With vdW-DF2, we obtain for Ba3CaRu2O9 (P-3m1, no. 164) a density of states within about 0.4 eV of the Fermi level of 0.628 states/eV per atom.

With r2SCAN+rVV10+SOC, we obtain for ordered Ba0.75Sr0.25Mg (P4/mmm, no. 123) a density of states within about 0.4 eV of the Fermi level of 0.928 states/eV per atom.

Calculations on La2Ir3PdAl4 (P-4m2, no. 115) with DFT-PBEsol yield a density of states within about 0.4 eV of the Fermi level of 0.639 states/eV per atom.

Calculations on a Cd-for-Bi substitution (CdBi) in Bi2Fe4O9 (Pbam, no. 55) (sublattice concentration 1/4) with DFT-PBEsol (remark: not the ground state; doubtful: the moment doesn't fit the electron count, so bands are partly filled on this k-mesh) yield a density of states within about 0.4 eV of the Fermi level of 0.621 states/eV per atom, a spin polarisation near the Fermi level of -40.20 %, a net spin moment of the cell of 22.04 μB and a largest spin moment on one atom of 3.342 μB.

With DFT-r2SCAN, we obtain for La2Pt3AgSi4 (P-4m2, no. 115) a density of states within about 0.4 eV of the Fermi level of 0.406 states/eV per atom.

With DFT-PBEsol, we obtain for a neutral Ga vacancy in TiNbGaC (P63mc) (32-atom cell) a density of states within about 0.4 eV of the Fermi level of 0.424 states/eV per atom.

With DFT-HSE06, we obtain for Ca2Au4Ga3Sn (C222, no. 21) a density of states within about 0.4 eV of the Fermi level of 0.333 states/eV per atom.

With DFT-HSE06, we obtain for PdNiTe (Pnma, no. 62) a density of states within about 0.4 eV of the Fermi level of 0.364 states/eV per atom.